MgTiO3 (magnesium metatitanate) in R32, 12% unlike-species pairs, R32 ordering by MACE-MPA-0 (machine-learned potential) -> enthalpy of formation -2.9 eV atom⁻¹; vs experiment: MgTiO3 (geikelite, R-3): formation enthalpy -1572.8 kJ/mol, or -3.2602 eV/atom (298.15 K)
Ag2CdSiSe4 in I-42m by PET-MAD-S 1.6 (machine-learned potential) -> lowest ω_opt(Γ) (< 0 if imaginary) 27.32 1/cm
VMoP2 in P3m1 by DFT (PBEsol) -> V/N 14 Å³ per atom
ZrIrAl in P-62m by hybrid DFT (HSE06) -> V/N 17 Å³ per atom
Y4ZrN5 in I4/m by r²SCAN-L -> enthalpy of formation -1.9 eV atom⁻¹
InGa2AlAs4 in I-4 by DFT (PBEsol) -> V/N 24 Å³ per atom
Ba2HgAs2 in Cmc21, (001) in-plane biaxial strain of -2.4% by hybrid DFT (HSE06) -> a-axis length 4.495 Å, cell length b 17.08 Å, unit-cell parameter c 8.316 Å, density 6.504 g/cm^3, average distance from each atom to its closest neighbor 2.939 Å, smallest first-neighbour distance of barium 3.196 Å
PdZn2Al in P63/mmc by optB86b-vdW -> DOS within ~0.2 eV of E_F 0.234 states/eV per atom